DFT results

According to r²SCAN, Zr3AgZn2 (P4/mmm, no. 123) has a volume of 18.9 Å^3/atom.
According to MACE-MPA-0 (machine-learned potential), Sr2CdO3 (I4/mmm, no. 139) (4 GPa) has a volume of 15.6 Å^3/atom.
According to r²SCAN, CuHg2AlTe4 (Cm, no. 8) has a volume of 31.2 Å^3/atom.
At the optPBE-vdW level, YNiGa (P-6m2, no. 187) shows a volume of 19.0 Å^3/atom.
At the HISS+SOC level, K2Ca2SbBi (P4mm) shows a volume of 40.3 Å^3/atom.
At the mBEEF level, MoGe (Cmcm, no. 63) shows a volume of 15.0 Å^3/atom.
At the rMS-RPBEl level, CsKTa2O6 (Fm-3m) shows a volume of 13.6 Å^3/atom.
According to HISS, CaAg3Ga2 (Cmmm) (-1% biaxial strain in the (001) plane) has a volume of 19.6 Å^3/atom.